Computed values

Compound & Space group & Method & Remark & Result & experiment \\
\hline
interface of InGaAs (In content 43.75%) with GaAs, strained to GaAs (001) & - & HSE06 + spin-orbit coupling & - & electron barrier from the first layer into the second 0.357 eV; hole barrier from the first layer into the second 0.163 eV; calculated first layer's gap 0.784 eV; calculated second layer's gap 1.30 eV & - \\
CsF (100) [Fm-3m] on top of CaPtF$_6$ (11-20) [R-3] & - & r2SCAN+rVV10 & - & work of separation 0.450 J/m²; shortest distance across 2.09 Å; interface dipole -1.09 eV & - \\
interface of In$_{0.3125}$Ga$_{0.6875}$As$_{0.75}$Sb$_{0.25}$ with In$_{0.125}$Al$_{0.6875}$Ga$_{0.1875}$As$_{0.6875}$Sb$_{0.3125}$, strained to InP (001) & - & HSE06 + spin-orbit coupling & - & electron barrier from the first layer into the second 0.790 eV; hole barrier from the first layer into the second 0.293 eV; calculated second layer's gap 1.58 eV & - \\
calcium hafnate (CaHfO$_3$) & R3c, no. 161 & DFT (r2SCAN) & - & magnetic moment 0.00 μB per atom & - \\
interface of AlGaN (Al content 18.75%) with InGaN (In content 12.5%), strained to Al$_{0.1875}$Ga$_{0.8125}$N (0001) & - & HSE06 + spin-orbit coupling & this method failed a lab check: barrier for holes & hole barrier from the first layer into the second -0.301 eV & - \\
Fm-3m RbF(100) on P-4m2 Si3Ge(110) [diamond structure (100)] & - & r2SCAN+rVV10 & - & work of separation 0.487 J/m²; shortest distance across 1.82 Å; interface dipole -4.09 eV & - \\
MgCl$_2$ (0001) [P-3m1]/Na$_2$S (111) [Fm-3m] heterojunction & - & r2SCAN+rVV10 with HSE06 band edges & - & valence offset (film less substrate) -4.37 eV; conduction offset (film less substrate) -0.950 eV & - \\
Td-WTe$_2$/monolayer WSSe (S side down) & - & r2SCAN+rVV10 & - & unrelaxed work of separation 0.272 J/m²; spacing 3.42 Å; work function of the contact 4.49 eV; change of vacuum level on adding the sheet -0.588 eV & - \\
tetragonal zirconia-type HfO$_2$ (101) with a Cr (110) overlayer & - & r2SCAN+rVV10 with HSE06 band edges & - & electron barrier 2.00 eV & - \\
RuAl (110) [Pm-3m]/KZnF$_3$ (100) [Pm-3m] interface & - & r2SCAN+rVV10 with HSE06 band edges & this method failed a lab check: a barrier's change between two metals on one substrate & electron barrier 2.61 eV; hole barrier 3.76 eV & - \\
GaN (11-20) [P6$_3$mc]/Cu$_2$ZnSnS$_4$ (100) [I-4] heterojunction & - & r2SCAN+rVV10 with HSE06 band edges & - & valence offset (film less substrate) -1.41 eV; conduction offset (film less substrate) 0.456 eV & - \\
R-3m Bi3Se4(0001) on Fm-3m PbF2(111) & - & r2SCAN+rVV10 & - & shortest distance across 3.37 Å; interface dipole 0.0219 eV & - \\
Au (111) [Fm-3m]/CdSe (0001)A [P6$_3$mc] interface & - & r2SCAN+rVV10 with HSE06 band edges & this method failed a lab check: a barrier's change between two metals on one substrate & electron barrier 0.521 eV; hole barrier 0.937 eV & Au on CdSe: Schottky barrier for electrons 0.49 eV (vacuum-cleaved, photoresponse) \\
AlSb (110) [F-43m]/Ta$_3$N$_5$ (001) [Cmcm] heterojunction & - & r2SCAN+rVV10 with HSE06 band edges & - & valence offset (film less substrate) 1.56 eV; conduction offset (film less substrate) 0.879 eV & - \\
Ti$_9$C$_7$ & P-31m, no. 162 & DFT (r2SCAN) & - & formation energy -0.95 eV per atom & - \\
Y$_3$Si$_5$/AlSb (001) Schottky junction & - & DFT (r2SCAN) & - & interface energy 0.385 J/m² & - \\
Pm-3n Nb3Sn(110) on F-43m ZnS(110) & - & r2SCAN+rVV10 & this method failed a lab check: work of separation & work of separation 2.93 J/m² & - \\
Al$_{28}$Ta$_3$O$_{45}$ & P321, no. 150 & DFT (r2SCAN) & - & magnetic moment 0.00 μB per atom & - \\
CuGaSe$_2$ (110) [I-42d]/CaSnO$_3$ (100) [Pnma] heterojunction & - & r2SCAN+rVV10 with HSE06 band edges & - & valence offset (film less substrate) 3.30 eV; conduction offset (film less substrate) 0.454 eV & - \\
Mo$_2$N (101) with a Cu (001) overlayer & - & r2SCAN+rVV10 & - & work of separation 2.90 J/m²; work of adhesion (at most twice the metal's surface energy) 2.90 J/m²; contact angle 64.0 degrees; spacing 1.67 Å & - \\
P-31m CaSb2O6(10-12) on P43212 ZnP2(001) & - & r2SCAN+rVV10 & - & work of separation 1.33 J/m²; shortest distance across 1.61 Å; interface dipole 0.525 eV & - \\
In(101) on N-ended Ta2N(11−21) (ε-Fe2N structure) & - & r2SCAN+rVV10 & - & work of separation 1.23 J/m²; work of adhesion (at most twice the metal's surface energy) 1.03 J/m²; contact angle 0 degrees; spacing 1.84 Å & - \\
ZrO$_2$ (100) [Pca2$_1$] on top of Zr$_3$GeO$_8$ (001) [I-42m] & - & r2SCAN+rVV10 & - & work of separation 3.26 J/m²; shortest distance across 2.16 Å; interface dipole 0.0559 eV & - \\
InGaAs$_2$ (112) [P-4m2] [zincblende (110)] on top of ZnGa$_2$O$_4$ (110) [Fd-3m] & - & r2SCAN+rVV10 & - & work of separation 1.21 J/m²; shortest distance across 1.95 Å; interface dipole -0.426 eV & - \\